Simulation summary

[a collision-limit estimate on ωB97M(2)//PBE0-D3(BJ)] gas-phase reaction Pt(dmap)2 → Pt(dmap) + dmap, dmap: 1-dimethylamino-2-propoxo (remark: not checked against measurements; far from the other functionals): log10 k_∞ (s⁻¹), upper bound, 200 °C = -37.8, log10 k_∞ (s⁻¹), upper bound, 300 °C = -27.1, log10 k_∞ (s⁻¹), upper bound, 400 °C = -19.7